Simulation summary

| Crystal | Space group | System | Method | Remark | Fermi contact term of the ¹¹⁹Sn hyperfine interaction [MHz] | A_dip(¹¹⁹Sn) (A∥ = A_iso + 2A_dip) [MHz] |
|---|---|---|---|---|---|---|
| rutile SnO2 | P42/mnm | Cd on Sn's site, charge +1, spin 3/2, about C1 symmetry, nucleus: Sn with 6 O at 1.99 to 2.11 Å, 2.11 Å from the atom with the most spin | PBEsol on HSE06 geometries | another electronic state than HSE06's; the isotropic part lacks core polarization | 56.4 | 0.52 |